| Formula | Space group | Functional | Volume [Å^3/atom] |
|---|---|---|---|
| AlSi2ON3 | P63/m | HSEsol | 11 |
| Bi2PTe3IBr2 | P31m | rev-vdW-DF2 | 34 |
| HfTaMo2C4 | R-3m | r2SCAN | 11 |
| Hg3MoO6 | R-3 | r²SCAN+U | 16 |
| Pb2MgMn2Se3Br4 | C2/m | r²SCAN+U+rVV10 | 26 |
| Mo8BS16Cl3 | R32 | r²SCAN+rVV10 | 20 |
| thulium silver antimonide Tm3Ag3Sb4 | I-43d | r²SCAN+rVV10 | 23 |
| Be2GeO4 | Pnnm | r2SCAN | 8 |